Simulation summary

compound, system, theory, remark, initial-state Zn 1s core-level shift (CLS) from the mean Zn binding energy in the defect-free film [eV], "Zn 1s binding energy shift in the initial-state approximation, relative to the same atom without the defect [eV]"
"amorphous multicomponent oxide with In, Ga and Zn cations in a mole ratio of 3:1:2", "Zn atom (bonded to 4 O; 2.53 Å from the defect) at interstitial H (charge -1; as H on metal; nearest metals Zn at 1.8 Å, In at 1.9 Å, Zn at 2.5 Å, In at 2.7 Å and Ga at 3.3 Å)", r²SCAN, "not checked against measurements; a learned potential made the glass; usually not the lowest form at this charge; includes a lasting rearrangement of the glass; without the cell's charged background, about 0.2 eV higher per unit of positive charge; with the core hole its sign may differ", -0.05, 0.00
amorphous InGaZnO4, "Zn atom (bonded to 4 O; 3.15 Å from the defect) at an O vacancy (charge +2; the missing O was bonded to 2 In and 2 Zn; nearest metals Zn at 2.0 Å, In at 2.2 Å, In at 2.5 Å, Zn at 2.6 Å and Ga at 3.1 Å)", r²SCAN, "not checked against measurements; a learned potential made the glass; includes a lasting rearrangement of the glass; without the cell's charged background, about 0.2 eV higher per unit of positive charge; with the core hole its sign may differ", 0.19, 0.41
amorphous In-Zn oxide (In:Zn = 1:3), "Zn atom (bonded to 4 O; 3.06 Å from the defect) at an O vacancy holding two H (charge +2; as one H on metal and a hydroxyl; the missing O was bonded to 2 In and 2 Zn; nearest metals Zn at 1.8 Å, Zn at 2.3 Å, In at 2.5 Å, In at 2.6 Å and Zn at 2.8 Å)", r²SCAN, "not checked against measurements; a learned potential made the glass; without the cell's charged background, about 0.2 eV higher per unit of positive charge; with the core hole its sign may differ", 0.00, 0.28
"amorphous multicomponent oxide with In, Ga and Zn cations in a mole ratio of 1:1:4", "Zn atom (bonded to 4 O; 2.20 Å from the defect) at interstitial H (charge -1; as a hydroxyl; nearest metals Zn at 2.2 Å, Zn at 2.3 Å, In at 2.5 Å, Zn at 2.7 Å and Zn at 2.9 Å)", r²SCAN, "not checked against measurements; a learned potential made the glass; metals trap two of the electrons, and in HSE06 such forms are almost never as stable as charge +1; includes a lasting rearrangement of the glass; without the cell's charged background, about 0.2 eV higher per unit of positive charge; with the core hole its sign may differ", 0.39, 0.29
"amorphous multicomponent oxide with In, Ga and Zn cations in a mole ratio of 4:2:3", "Zn atom (bonded to 4 O; 3.96 Å from the defect) at an O vacancy holding one H (charge -1; as H on metal; the missing O was bonded to 1 In, 1 Ga and 1 Zn; nearest metals Zn at 1.8 Å, In at 1.8 Å, In at 2.8 Å, In at 2.9 Å and Ga at 3.1 Å)", r²SCAN, "not checked against measurements; a learned potential made the glass; metals trap two of the electrons, and in HSE06 such forms are almost never as stable as charge +1; without the cell's charged background, about 0.2 eV higher per unit of positive charge; with the core hole its sign may differ", -0.07, -0.03
"amorphous multicomponent oxide with In, Ga and Zn cations in a mole ratio of 10:1:1", "Zn atom (bonded to 4 O; 3.22 Å from the defect) at an O vacancy (charge 0; the missing O was bonded to 3 In; nearest metals In at 2.0 Å, In at 2.1 Å, In at 2.3 Å, In at 2.9 Å and Zn at 3.2 Å)", r²SCAN, not checked against measurements; a learned potential made the glass; it may ionize in a larger cell; with the core hole its sign may differ, -0.05, 0.12
"amorphous multicomponent oxide with In, Ga and Zn cations in a mole ratio of 2:1:1", "Zn atom (bonded to 4 O; 3.73 Å from the defect) at an O vacancy holding one H (charge -1; as H on metal; the missing O was bonded to 4 In; nearest metals In at 1.9 Å, In at 2.4 Å, In at 2.7 Å, In at 2.9 Å and In at 3.5 Å)", r²SCAN, "not checked against measurements; a learned potential made the glass; it may ionize in a larger cell; metals trap two of the electrons, and in HSE06 such forms are almost never as stable as charge +1; without the cell's charged background, about 0.2 eV higher per unit of positive charge; with the core hole its sign may differ", -0.11, -0.18
a-In-Zn-O (cation ratio In:Zn = 1:5), "Zn atom (bonded to 4 O; to 5 O without the defect; 3.94 Å from the defect) at an O vacancy (charge 0; the missing O was bonded to 1 In and 4 Zn; nearest metals Zn at 1.7 Å, Zn at 1.7 Å, In at 2.3 Å, Zn at 2.3 Å and Zn at 2.4 Å)", r²SCAN, not checked against measurements; a learned potential made the glass; it may ionize in a larger cell; with the core hole its sign may differ, 0.24, 0.16
"amorphous multicomponent oxide with In, Ga and Zn cations in a mole ratio of 1:3:2", "Zn atom (bonded to 5 O; 3.99 Å from the defect) at an O vacancy holding two H (charge +2; as one H on metal and a hydroxyl; the missing O was bonded to 2 In, 1 Ga and 1 Zn; nearest metals Ga at 1.7 Å, In at 2.2 Å, Zn at 2.6 Å, In at 2.7 Å and Ga at 3.7 Å)", r²SCAN, "not checked against measurements; a learned potential made the glass; without the cell's charged background, about 0.2 eV higher per unit of positive charge; with the core hole its sign may differ", -0.37, 0.03
"amorphous multicomponent oxide with In, Ga and Zn cations in a mole ratio of 4:1:1", "Zn atom (bonded to 5 O; to 6 O without the defect; 2.55 Å from the defect) at an O vacancy holding one H (charge -1; as H on metal; the missing O was bonded to 4 In; nearest metals Ga at 1.7 Å, In at 1.7 Å, In at 1.8 Å, In at 3.2 Å and Zn at 3.6 Å)", r²SCAN, "not checked against measurements; a learned potential made the glass; it may ionize in a larger cell; metals trap two of the electrons, and in HSE06 such forms are almost never as stable as charge +1; without the cell's charged background, about 0.2 eV higher per unit of positive charge; with the core hole its sign may differ", -0.34, -0.06
amorphous In-Ga-Zn oxide (In:Ga:Zn = 5:1:6), "Zn atom (bonded to 5 O; 3.02 Å from the defect) at interstitial H (charge +1; as a hydroxyl; nearest metals In at 2.5 Å, In at 2.7 Å, In at 2.7 Å, Zn at 2.8 Å and Zn at 3.0 Å)", r²SCAN, "not checked against measurements; a learned potential made the glass; without the cell's charged background, about 0.2 eV higher per unit of positive charge; with the core hole its sign may differ", -0.03, 0.07
a-In-Zn-O (cation ratio In:Zn = 1:1), "Zn atom (bonded to 4 O; 3.30 Å from the defect) at an O vacancy holding one H (charge +1; as H on metal; the missing O was bonded to 1 In and 3 Zn; nearest metals Zn at 1.9 Å, Zn at 2.0 Å, Zn at 2.1 Å, Zn at 2.7 Å and In at 3.0 Å)", r²SCAN, "not checked against measurements; a learned potential made the glass; includes a lasting rearrangement of the glass; without the cell's charged background, about 0.2 eV higher per unit of positive charge; with the core hole its sign may differ", 0.14, 0.02
"amorphous multicomponent oxide with In, Ga and Zn cations in a mole ratio of 5:1:3", "Zn atom (bonded to 4 O; to 5 O without the defect; 2.05 Å from the defect) at an O vacancy (charge +2; the missing O was bonded to 2 In and 1 Zn; nearest metals Zn at 2.0 Å, In at 2.4 Å, In at 2.5 Å, In at 3.4 Å and In at 3.5 Å)", r²SCAN, "not checked against measurements; a learned potential made the glass; without the cell's charged background, about 0.2 eV higher per unit of positive charge; with the core hole its sign may differ", 0.16, 0.43
a-In-Zn-O (cation ratio In:Zn = 1:2), "Zn atom (neighbours O at 1.95, 1.99 and 2.18 Å; H at 1.55 Å; nearest metal Zn at 2.73 Å; 1.55 Å from the defect) at interstitial H (charge -1; as H on metal; nearest metals Zn at 1.5 Å, In at 2.2 Å, Zn at 2.5 Å, In at 2.6 Å and Zn at 2.8 Å)", r²SCAN, "not checked against measurements; a learned potential made the glass; usually not the lowest form at this charge; includes a lasting rearrangement of the glass; without the cell's charged background, about 0.2 eV higher per unit of positive charge; with the core hole its sign may differ", 0.69, 0.17
"amorphous multicomponent oxide with In, Ga and Zn cations in a mole ratio of 1:2:1", "Zn atom (bonded to 4 O; 3.53 Å from the defect) at an O vacancy holding one H (charge +1; as H on metal; the missing O was bonded to 1 In, 1 Ga and 1 Zn; nearest metals Ga at 1.7 Å, Zn at 1.9 Å, In at 2.9 Å, Zn at 3.5 Å and Ga at 3.5 Å)", r²SCAN, "not checked against measurements; a learned potential made the glass; includes a lasting rearrangement of the glass; without the cell's charged background, about 0.2 eV higher per unit of positive charge; with the core hole its sign may differ", 0.30, -0.05
"amorphous multicomponent oxide with In, Ga and Zn cations in a mole ratio of 2:1:2", "Zn atom (neighbours O at 1.94, 1.95 and 2.08 Å; H at 1.70 Å; nearest metal Zn at 2.75 Å; 1.7 Å from the defect) at interstitial H (charge -1; as H on metal; nearest metals Zn at 1.7 Å, In at 1.8 Å, In at 2.4 Å, In at 3.1 Å and Zn at 3.6 Å)", r²SCAN, "not checked against measurements; a learned potential made the glass; usually not the lowest form at this charge; without the cell's charged background, about 0.2 eV higher per unit of positive charge; with the core hole its sign may differ", 0.41, 0.30